Calculated properties

Si0.5Ge0.5(100)-(2×1), with one H on each dimer atom, reaction Ge-H* + Ge2H6 → Ge-GeH2(GeH3)* + H2, 1.22 nm² cell by r2SCAN+rVV10 (remark: one random arrangement of the alloy) → length of the new Ge-Ge bond in the product 2.42 Å